Computed values

unsupported (011) nanosheet comprising 8 cationic layers of orthorhombic Pca21-HfO₂, polar axis c, 1×2 cell, with 3 × (OH⁻ added on the positive face and H⁺ added on the negative face) per 74 Å² cell | one-shot HSE06 on r²SCAN+rVV10 orbitals and geometries (remark: not checked against measurements; the bare film is only metastable; it may have no barrier to the lower form; sensitive to the arrangement of H; only metastable) | change in ionisation energy from the bare film (from the bulk band edge, mean of both faces): 0.46 eV
unsupported (111) nanosheet comprising 5 cationic layers of m-ZrO₂ (P21/c), with 3 HCl taken up on each face per 49 Å² cell | one-shot HSE06 on r²SCAN+rVV10 orbitals and geometries (remark: not checked against measurements; sensitive to the arrangement of H) | change in ionisation energy from the bare film (from the bulk band edge, mean of both faces): 1.86 eV